Computed values

Formula  Symmetry  System  Theory  Remark  Result
intermetallic LaNi  Cmcm  r2SCAN cell and atomic positions, with b > c > a  HSE  -  resistivity–mean free path product for transport along a, constant-λ approximation 12.5 ×10⁻¹⁶ Ω m²; ρλ along the b axis at constant λ 19.7 ×10⁻¹⁶ Ω m²; (ρ₀λ)_c, constant mean free path 8.82 ×10⁻¹⁶ Ω m²; resistivity times electron mean free path (same λ for all states, from the directional mean of the conductivity) 12.3 ×10⁻¹⁶ Ω m²
intermetallic PdBe12  I4/mmm  r2SCAN-relaxed structure  r2SCAN + spin-orbit coupling  -  resistivity–mean free path product for transport along a, constant-λ approximation 24.9 ×10⁻¹⁶ Ω m²; (ρ₀λ)_c, constant mean free path 15.8 ×10⁻¹⁶ Ω m²; resistivity times electron mean free path (same λ for all states, from the directional mean of the conductivity) 20.9 ×10⁻¹⁶ Ω m²
scandium osmium carbide Sc3OsC4  Immm  r²SCAN geometry, a < b < c setting  HSE  -  resistivity–mean free path product for transport along a, constant-λ approximation 28.9 ×10⁻¹⁶ Ω m²; ρλ along the b axis at constant λ 8.99 ×10⁻¹⁶ Ω m²; (ρ₀λ)_c, constant mean free path 108 ×10⁻¹⁶ Ω m²; resistivity times electron mean free path (same λ for all states, from the directional mean of the conductivity) 19.3 ×10⁻¹⁶ Ω m²
intermetallic LiIrAl2  Fm-3m  -  r2SCAN + spin-orbit coupling  not checked against measurements  ρ₀λ product (constant mean free path approximation) 8.90 ×10⁻¹⁶ Ω m²
calcium rhodium boride Ca3Rh8B6  Fmmm  r²SCAN geometry, a < b < c setting  LAK  -  resistivity–mean free path product for transport along a, constant-λ approximation 20.2 ×10⁻¹⁶ Ω m²; ρλ along the b axis at constant λ 25.0 ×10⁻¹⁶ Ω m²; (ρ₀λ)_c, constant mean free path 22.1 ×10⁻¹⁶ Ω m²; resistivity times electron mean free path (same λ for all states, from the directional mean of the conductivity) 22.3 ×10⁻¹⁶ Ω m²
ε-titanium dihydride  I4/mmm  r2SCAN-relaxed structure  r²SCAN  -  resistivity–mean free path product for transport along a, constant-λ approximation 16.0 ×10⁻¹⁶ Ω m²; (ρ₀λ)_c, constant mean free path 14.3 ×10⁻¹⁶ Ω m²; resistivity times electron mean free path (same λ for all states, from the directional mean of the conductivity) 15.4 ×10⁻¹⁶ Ω m²
intermetallic Ca3Ni4Ga4  I-43m  r2SCAN-relaxed structure  GGA-PBEsol  -  ρ₀λ product (constant mean free path approximation) 22.6 ×10⁻¹⁶ Ω m²
rhodium boride Rh7B3  P6_3mc  r2SCAN-relaxed structure  r²SCAN  -  resistivity–mean free path product for transport along a, constant-λ approximation 13.9 ×10⁻¹⁶ Ω m²; (ρ₀λ)_c, constant mean free path 15.5 ×10⁻¹⁶ Ω m²; resistivity times electron mean free path (same λ for all states, from the directional mean of the conductivity) 14.4 ×10⁻¹⁶ Ω m²
ε-NiIn  P6/mmm  -  HSE  not checked against measurements; this method has a lower state, which isn't used  resistivity–mean free path product for transport along a, constant-λ approximation 33.2 ×10⁻¹⁶ Ω m²; (ρ₀λ)_c, constant mean free path 6.15 ×10⁻¹⁶ Ω m²; (ρ₀λ)_avg, average over transport directions, constant mean free path 13.5 ×10⁻¹⁶ Ω m²
intermetallic Na5Sn2  R-3m  r2SCAN-relaxed structure  GGA-PBEsol  -  resistivity–mean free path product for transport along a, constant-λ approximation 31.3 ×10⁻¹⁶ Ω m²; (ρ₀λ)_c, constant mean free path 50.3 ×10⁻¹⁶ Ω m²; resistivity times electron mean free path (same λ for all states, from the directional mean of the conductivity) 35.8 ×10⁻¹⁶ Ω m²
intermetallic Y3Cu4Sn4  Immm  r²SCAN geometry, a < b < c setting  r2SCAN + spin-orbit coupling  -  resistivity–mean free path product for transport along a, constant-λ approximation 24.3 ×10⁻¹⁶ Ω m²; ρλ along the b axis at constant λ 35.8 ×10⁻¹⁶ Ω m²; (ρ₀λ)_c, constant mean free path 50.5 ×10⁻¹⁶ Ω m²; resistivity times electron mean free path (same λ for all states, from the directional mean of the conductivity) 33.8 ×10⁻¹⁶ Ω m²
TaMoN  P4/nmm  -  HSE  not checked against measurements; the lattice has imaginary phonons at 295 K in one or more functionals  resistivity–mean free path product for transport along a, constant-λ approximation 9.52 ×10⁻¹⁶ Ω m²; (ρ₀λ)_c, constant mean free path 93.4 ×10⁻¹⁶ Ω m²; (ρ₀λ)_avg, average over transport directions, constant mean free path 13.6 ×10⁻¹⁶ Ω m²